Computed values

r²SCAN predicts that α-cesium monoantimonide (temperature: 600, carriers: holes, doping: 19) has a P-wave modulus M as provided to AMSET of 18 GPa.
strained cells' stresses (r2SCAN) predicts that F6K4Zn (space group R-3c) has a P-wave modulus M as provided to AMSET of 64 GPa.
strained cells' stresses (r2SCAN) gives Mg4Se5Zn (space group Cmc21) (temperature: 900, bands: hse06, carriers: holes, doping: 19) a P-wave modulus M as provided to AMSET of 78 GPa.
strained cells' stresses (r2SCAN) gives MgO2Zn (space group P3m1) a P-wave modulus M as provided to AMSET of 198 GPa.